Task: estimate the PBEsol on r²SCAN+rVV10 geometries result for a freestanding (100)-oriented HfO2 thin film 6 cation layers thick, cut from the ferroelectric orthorhombic Pca2_1 phase (polar axis c, 1×2 cell, bare, doped with 2 N for O and 1 O vacancy per 51 Å² cell, dopants in the second cation layer) (remark: not checked against measurements).
Answer: E_sol (NH3 in, H2O out) 2.784 eV per N and doping-induced change in the vacuum level difference (dopant-side surface minus opposite surface) 0.21 eV

Q: What does one-shot HSE06 on r²SCAN+rVV10 orbitals and geometries give for a free-standing (-111) slab of monoclinic (P21/c) Hf0.5Zr0.5O2 with 6 cation layers (Hf and Zr in alternate planes, bare, doped with 2 N for O and 1 O vacancy per 44 Å² cell, dopants in the second cation layer) (remark: not checked against measurements; includes a move of the O vacancy to the surface)?
A: The E_sol (NH3 in, H2O out) is 2.567 eV per N.

Q: What does r²SCAN+rVV10 give for a freestanding (001)-oriented ZrO2 thin film 6 cation layers thick, cut from the ferroelectric orthorhombic Pca2_1 phase (polar axis c, 1×2 cell, with 2 × (OH⁻ added on the positive face and H⁺ added on the negative face), doped with 2 N for O and 1 O vacancy per 53 Å² cell, dopants in the outermost cation layer at the polarization's negative face) (remark: not checked against measurements)?
A: The E_sol (NH3 in, H2O out) is 2.016 eV per N.